r²SCAN run on Sr2Ir3InSn4 in P-4m2 finished: Sr-site V_zz = 3.39 ×10²¹ V/m², asymmetry parameter of the electric field gradient at Sr = 0.35, abs(C_Q) for Sr = 25.0 MHz, highest ν_NQR(Sr) = 4.12 MHz, In-site V_zz = -4.12 ×10²¹ V/m², asymmetry parameter of the electric field gradient at In = 0.00
r²SCAN run on tetragonal Ta2Nb5Ir in I4/mmm, No. 139 finished: Ta-site V_zz = 13.2 ×10²¹ V/m², asymmetry parameter of the electric field gradient at Ta = 0.00, abs(C_Q) for Ta = 1015 MHz, highest ν_NQR(Ta) = 217 MHz
r²SCAN run on orthorhombic ScAlSi in Cmcm, No. 63 finished: Sc-site V_zz = 0.36 ×10²¹ V/m², asymmetry parameter of the electric field gradient at Sc = 0.35, abs(C_Q) for Sc = 1.92 MHz, highest ν_NQR(Sc) = 0.406 MHz, Al-site V_zz = -1.36 ×10²¹ V/m², asymmetry parameter of the electric field gradient at Al = 0.36
r²SCAN run on trigonal Ti3CNS in P-3m1, No. 164 finished: C-site V_zz = 0.56 ×10²¹ V/m², asymmetry parameter of the electric field gradient at C = 0.00, N-site V_zz = -0.41 ×10²¹ V/m², asymmetry parameter of the electric field gradient at N = 0.00, abs(C_Q) for N = 0.204 MHz, highest ν_NQR(N) = 0.153 MHz
r²SCAN run on Y3Mg3RhCuGa in P-6 finished: Y-site V_zz = 4.07 ×10²¹ V/m², asymmetry parameter of the electric field gradient at Y = 0.20, Mg-site V_zz = 0.13 ×10²¹ V/m², asymmetry parameter of the electric field gradient at Mg = 0.75, abs(C_Q) for Mg = 0.649 MHz, highest ν_NQR(Mg) = 0.179 MHz
r²SCAN run on tetragonal ScRu2Ga in P4/mmm, No. 123 finished: Sc-site V_zz = -0.43 ×10²¹ V/m², asymmetry parameter of the electric field gradient at Sc = 0.00, abs(C_Q) for Sc = 2.31 MHz, highest ν_NQR(Sc) = 0.495 MHz, Ru-site V_zz = 0.62 ×10²¹ V/m², asymmetry parameter of the electric field gradient at Ru = 0.00
r²SCAN+rVV10 run on PtTi2Te6 in P-31m finished: Ti-site V_zz = -2.07 ×10²¹ V/m², asymmetry parameter of the electric field gradient at Ti = 0.00, abs(C_Q) for Ti = 12.3 MHz, highest ν_NQR(Ti) = 2.65 MHz, Te-site V_zz = 41.9 ×10²¹ V/m², asymmetry parameter of the electric field gradient at Te = 0.24
r²SCAN+U+rVV10 run on monoclinic CsKFeCl4 in P2_1, No. 4 finished: Cs-site V_zz = 2.88 ×10²¹ V/m², asymmetry parameter of the electric field gradient at Cs = 0.94, abs(C_Q) for Cs = 0.239 MHz, highest ν_NQR(Cs) = 0.046 MHz, K-site V_zz = -1.19 ×10²¹ V/m², asymmetry parameter of the electric field gradient at K = 0.72
r²SCAN run on orthorhombic TiO(SO4) in Pnma, No. 62 finished: Ti-site V_zz = 3.51 ×10²¹ V/m², asymmetry parameter of the electric field gradient at Ti = 0.50, abs(C_Q) for Ti = 21.0 MHz, highest ν_NQR(Ti) = 4.38 MHz, S-site V_zz = 0.97 ×10²¹ V/m², asymmetry parameter of the electric field gradient at S = 0.86
r²SCAN+rVV10 run on trigonal BaHgNpBr6 in P312, No. 149 finished: Ba-site V_zz = 5.12 ×10²¹ V/m², asymmetry parameter of the electric field gradient at Ba = 0.00, abs(C_Q) for Ba = 29.2 MHz, highest ν_NQR(Ba) = 14.6 MHz, Br-site V_zz = 9.88 ×10²¹ V/m², asymmetry parameter of the electric field gradient at Br = 0.62
r²SCAN run on orthorhombic Ca2CuGeSi2 in Fmmm, No. 69 finished: Cu-site V_zz = 4.69 ×10²¹ V/m², asymmetry parameter of the electric field gradient at Cu = 0.28, abs(C_Q) for Cu = 25.0 MHz, highest ν_NQR(Cu) = 12.6 MHz, Ge-site V_zz = 5.52 ×10²¹ V/m², asymmetry parameter of the electric field gradient at Ge = 0.14
r²SCAN run on CaRuB in P-6m2 finished: Ca-site V_zz = -3.96 ×10²¹ V/m², asymmetry parameter of the electric field gradient at Ca = 0.00, abs(C_Q) for Ca = 3.91 MHz, highest ν_NQR(Ca) = 0.838 MHz, Ru-site V_zz = 6.22 ×10²¹ V/m², asymmetry parameter of the electric field gradient at Ru = 0.00